Simulation summary

Calculations on AlAuZr (space group P63/mmc) (+3% strain along [11-20], no Poisson relaxation) with BEEF-vdW yield a calculated Eg of 0.00 eV.
Calculations on ZnCaSi2N4 (space group I-4) with DFT-r2SCAN yield a calculated Eg of 3.19 eV.